Computed values

DFT-r2SCAN predicts that Pd3Ag4Au4 (Amm2) has an absorption of a small sphere in water (400 to 700 nm) of 23 μm²/μm³ and an absorption of a small sphere in water (700 to 1350 nm) of 5.9 μm²/μm³. DFT-r2SCAN predicts that tetragonal TaRuPt2 (I4/mmm) has an absorption of a small sphere in water (400 to 700 nm) of 8.0 μm²/μm³ and an absorption of a small sphere in water (700 to 1350 nm) of 3.0 μm²/μm³. DFT-r2SCAN predicts that orthorhombic Y2Ni3B6 (Cmmm) has an absorption of a small sphere in water (400 to 700 nm) of 19 μm²/μm³ and an absorption of a small sphere in water (700 to 1350 nm) of 4.6 μm²/μm³. DFT-r2SCAN predicts that Sc2Cu2In (P4/mbm) has an absorption of a small sphere in water (400 to 700 nm) of 20 μm²/μm³ and an absorption of a small sphere in water (700 to 1350 nm) of 5.3 μm²/μm³. DFT-r2SCAN gives rhombohedral Hf6AlN (R-3) an absorption of a small sphere in water (400 to 700 nm) of 15 μm²/μm³ and an absorption of a small sphere in water (700 to 1350 nm) of 5.1 μm²/μm³. DFT-r2SCAN predicts that orthorhombic Y4InSn3 (Pmm2) has an absorption of a small sphere in water (400 to 700 nm) of 14 μm²/μm³ and an absorption of a small sphere in water (700 to 1350 nm) of 7.9 μm²/μm³. r²SCAN+rVV10 predicts that monoclinic SbTeSe3 (P21/m) has an absorption of a small sphere in water (400 to 700 nm) of 7.6 μm²/μm³ and an absorption of a small sphere in water (700 to 1350 nm) of 3.6 μm²/μm³. r²SCAN+rVV10 predicts that stannite Cu2ZnGeTe4 has an absorption of a small sphere in water (400 to 700 nm) of 7.5 μm²/μm³ and an absorption of a small sphere in water (700 to 1350 nm) of 4.8 μm²/μm³. DFT-r2SCAN predicts that monoclinic Pt3AuB (C2/m) has an absorption of a small sphere in water (400 to 700 nm) of 21 μm²/μm³ and an absorption of a small sphere in water (700 to 1350 nm) of 4.2 μm²/μm³. DFT-r2SCAN predicts that orthorhombic Sr2Ga3Ge4 (Cmce) has an absorption of a small sphere in water (400 to 700 nm) of 12 μm²/μm³ and an absorption of a small sphere in water (700 to 1350 nm) of 3.2 μm²/μm³. DFT-r2SCAN predicts that monoclinic Zr6P2N (C2/m) has an absorption of a small sphere in water (400 to 700 nm) of 14 μm²/μm³ and an absorption of a small sphere in water (700 to 1350 nm) of 5.3 μm²/μm³. DFT-r2SCAN gives tetragonal Ni5PdSbTe2 (I4mm) an absorption of a small sphere in water (400 to 700 nm) of 25 μm²/μm³ and an absorption of a small sphere in water (700 to 1350 nm) of 5.3 μm²/μm³. DFT-r2SCAN predicts that monoclinic Ba3Cu4Zn2 (C2/m) has an absorption of a small sphere in water (400 to 700 nm) of 29 μm²/μm³ and an absorption of a small sphere in water (700 to 1350 nm) of 5.6 μm²/μm³. DFT-r2SCAN gives cubic palladium monohydride (Fm-3m) an absorption of a small sphere in water (400 to 700 nm) of 30 μm²/μm³ and an absorption of a small sphere in water (700 to 1350 nm) of 7.1 μm²/μm³. DFT-r2SCAN gives rhombohedral ZrAu4Zn3 (R-3m) an absorption of a small sphere in water (400 to 700 nm) of 18 μm²/μm³ and an absorption of a small sphere in water (700 to 1350 nm) of 4.2 μm²/μm³. DFT-r2SCAN gives orthorhombic CaCoPt2Si2 (Cmmm) an absorption of a small sphere in water (400 to 700 nm) of 20 μm²/μm³ and an absorption of a small sphere in water (700 to 1350 nm) of 5.0 μm²/μm³. DFT-r2SCAN gives Ca2Rh2GaSn3 (Cm) an absorption of a small sphere in water (400 to 700 nm) of 20 μm²/μm³ and an absorption of a small sphere in water (700 to 1350 nm) of 7.5 μm²/μm³. r²SCAN+rVV10 gives triclinic Mg2SnBi (P1) an absorption of a small sphere in water (400 to 700 nm) of 8.8 μm²/μm³ and an absorption of a small sphere in water (700 to 1350 nm) of 2.2 μm²/μm³. DFT-r2SCAN gives hexagonal KPt6AgB2 (P6/mmm) an absorption of a small sphere in water (400 to 700 nm) of 20 μm²/μm³ and an absorption of a small sphere in water (700 to 1350 nm) of 3.8 μm²/μm³. DFT-r2SCAN predicts that tetragonal ScTiCu4Zn2 (P4/mmm) has an absorption of a small sphere in water (400 to 700 nm) of 19 μm²/μm³ and an absorption of a small sphere in water (700 to 1350 nm) of 6.5 μm²/μm³. DFT-r2SCAN predicts that tetragonal CuAgZn6 (P4/mmm) has an absorption of a small sphere in water (400 to 700 nm) of 8.7 μm²/μm³ and an absorption of a small sphere in water (700 to 1350 nm) of 3.6 μm²/μm³. DFT-r2SCAN predicts that orthorhombic MgIrGa4 (Pmma) has an absorption of a small sphere in water (400 to 700 nm) of 8.7 μm²/μm³ and an absorption of a small sphere in water (700 to 1350 nm) of 3.9 μm²/μm³. DFT-r2SCAN gives tetragonal BaRuZnP (P4/nmm) an absorption of a small sphere in water (400 to 700 nm) of 22 μm²/μm³ and an absorption of a small sphere in water (700 to 1350 nm) of 7.0 μm²/μm³. DFT-r2SCAN gives rhombohedral Fe3Co2 (R-3m) an absorption of a small sphere in water (400 to 700 nm) of 15 μm²/μm³ and an absorption of a small sphere in water (700 to 1350 nm) of 6.0 μm²/μm³.